First-principles data

Sr2La4Bi3N2 (space group I4/mmm) by r2SCAN+rVV10 → La NQCC (absolute value) 132 MHz, frequency of the uppermost La NQR line 27.8 MHz, main component V_zz of the EFG tensor at N 1.96 ×10²¹ V/m², N quadrupolar asymmetry parameter η_Q 0.00, N NQCC (absolute value) 0.970 MHz, frequency of the uppermost N NQR line 0.728 MHz
Sc2SeS (space group P63/mmc) by DFT-r2SCAN → ε_2 at 3 eV excluding the intraband (Drude) term 2.5, ε_2 at 5 eV excluding the intraband (Drude) term 6.3
C14H14N4O6 (space group P-1) by r2SCAN+SOC → VB spin splitting 0.00 meV, linear spin-splitting coefficient for holes 0.00 eV Å, energy separation of the spin-split conduction bands 0.00 meV, SOC-induced spin-splitting parameter α (conduction band) 0.00 eV Å
KCuCdF6 (space group Imma) by DFT-r2SCAN → maximum sphere-projected spin moment 1.17 μ_B, average spin splitting within 1 eV below the valence band maximum 0.017 eV, avg. spin splitting (CBM to CBM + 1 eV) 0.011 eV, min E(other magnetic orders) − min E(altermagnetic orders) 4.6 meV per magnetic atom
CuAu6Sb (space group P4/mmm) by DFT-r2SCAN → main component V_zz of the EFG tensor at Cu 0.10 ×10²¹ V/m², Cu quadrupolar asymmetry parameter η_Q 0.00, Cu NQCC (absolute value) 0.521 MHz, frequency of the uppermost Cu NQR line 0.260 MHz, main component V_zz of the EFG tensor at Sb 13.7 ×10²¹ V/m², Sb quadrupolar asymmetry parameter η_Q 0.00
BaAg(CO3)2 (space group C2/c) by DFT-r2SCAN → stiffness coefficient c11 130 GPa, stiffness coefficient c12 59.9 GPa, stiffness coefficient c13 41.7 GPa, stiffness coefficient c22 101 GPa, stiffness coefficient c23 40.8 GPa, stiffness coefficient c33 59.6 GPa
Zr3NiAl3Ge2 (space group P-62m) by DFT-r2SCAN → main component V_zz of the EFG tensor at Zr 1.65 ×10²¹ V/m², Zr quadrupolar asymmetry parameter η_Q 0.56, Zr NQCC (absolute value) 7.04 MHz, frequency of the uppermost Zr NQR line 2.00 MHz, main component V_zz of the EFG tensor at Ni -3.07 ×10²¹ V/m², Ni quadrupolar asymmetry parameter η_Q 0.00
ScPd8 (space group I4/mmm) by DFT-r2SCAN → ε_2 at 0.5 eV excluding the intraband (Drude) term 61, ε_2 at 0.75 eV excluding the intraband (Drude) term 49, ε_2 at 1 eV excluding the intraband (Drude) term 43, ε_2 at 1.25 eV excluding the intraband (Drude) term 34, ε_2 at 1.5 eV excluding the intraband (Drude) term 26, ε_2 at 2 eV excluding the intraband (Drude) term 17
MgPd3Au (space group C2/c) by DFT-r2SCAN → DOS at the Fermi level 0.35 per eV per atom
CsSrMnCl6 (space group C2) by DFT-HSE06 → highest Mn on-site moment magnitude within atom-centered spheres 3.74 μ_B
ZnGaF6 (space group R-3) by DFT-r2SCAN → main component V_zz of the EFG tensor at Zn -9.59 ×10²¹ V/m², Zn quadrupolar asymmetry parameter η_Q 0.05, Zn NQCC (absolute value) 28.3 MHz, frequency of the uppermost Zn NQR line 8.49 MHz, main component V_zz of the EFG tensor at Ga -6.12 ×10²¹ V/m², Ga quadrupolar asymmetry parameter η_Q 0.08
TlPrIn2I6 (space group R3) by r2SCAN+rVV10 (remark: 4f levels left out) → calculated min. direct gap 2.60 eV, calculated E_g (with SOC) 2.34 eV, calculated SOC-corrected minimum direct gap 2.50 eV
C14H19NO5S (space group P21) by r2SCAN+rVV10 → average volume per atom 9.2 Å^3/atom
Mg5Ag2Ga2 (space group C2/m) by DFT-r2SCAN → main component V_zz of the EFG tensor at Ag 2.52 ×10²¹ V/m², Ag quadrupolar asymmetry parameter η_Q 0.49, main component V_zz of the EFG tensor at Ga 4.02 ×10²¹ V/m², Ga quadrupolar asymmetry parameter η_Q 0.24, Ga NQCC (absolute value) 16.6 MHz, frequency of the uppermost Ga NQR line 8.39 MHz
C24H26CuO4 (space group P-1) by r2SCAN+rVV10 → energy separation to the next valence band of the same spin 0.35 eV, splitting between the highest spin-up and highest spin-down valence states 0.27 eV
Hf2NiGe (space group P21/m) by DFT-r2SCAN → worst-axis ρ_0λ 21.8 ×10⁻¹⁶ Ω m²